## lanthanum oxide La2O3 in P-3m1, no. 164, A-type structure, in shear on (0001) along [-12-10], other stresses relaxed
r2SCAN meta-GGA results
remark: the structure may change to another form before the highest stress; the indices depend on the axes' setting, which may be turned 180° about c from the usual one
length of the most stretched La–O bond at 24.5% shear strain: 3.630 angstrom
length of the most stretched La–O bond at 28% shear strain: 3.766 angstrom
length of the most stretched La–O bond at 31.5% shear strain: 3.892 angstrom
length of the most stretched La–O bond at 35% shear strain: 4.005 angstrom
length of the most stretched La–O bond at 38.5% shear strain: 4.108 angstrom
length of the most stretched La–O bond at 42% shear strain: 4.198 angstrom